With PET-OMAD-S (machine-learned potential), we obtain for LaYCu2Hf4N8 (Amm2) a bulk modulus of 196 GPa.

Calculations on HgMoIr2 (P4/mmm) with HSE06 yield a bulk modulus of 238 GPa.

Calculations on Ti2NbCo (Cmmm) with PBEsol yield a bulk modulus of 164 GPa.

With SevenNet-l3i5 (machine-learned potential), we obtain for Zr2Co2Al (Immm) a bulk modulus of 132 GPa.

With PBEsol, we obtain for Mg4Hf4SbAs3 (Amm2) a bulk modulus of 83 GPa.

Calculations on Li2PdBr6 (P-31m) with rVV10 yield a bulk modulus of 18 GPa.

Calculations on Co4Ni (I4/m) with r2SCAN yield a bulk modulus of 214 GPa.

With SevenNet-0+D3(BJ) (machine-learned potential), we obtain for Zn2AlIn3Si2N8 (C2) a bulk modulus of 171 GPa.

Calculations on Sc2RhPd (Immm) with r2SCAN yield a bulk modulus of 135 GPa.

With PET-OMat-S (machine-learned potential), we obtain for Ba4Ni4SiGe7 (Cm) a bulk modulus of 63 GPa.

Calculations on CoCu2Al4 (Cm) with EAM (force field) yield a bulk modulus of 96 GPa.

Calculations on InAl2P3 (Cc) with PBEsol yield a bulk modulus of 80 GPa.

Calculations on MgScPt (Pnma) with PBEsol yield a bulk modulus of 95 GPa.

Calculations on RbNa2AsCl6 (R-3) with SevenNet-l3i5+D3(BJ) (machine-learned potential) yield a bulk modulus of 14 GPa.

With PBEsol, we obtain for Ga2AlN2As (Imm2) a bulk modulus of 129 GPa.

Calculations on CdSn5Se6 (C2/m) with PBEsol yield a bulk modulus of 56 GPa.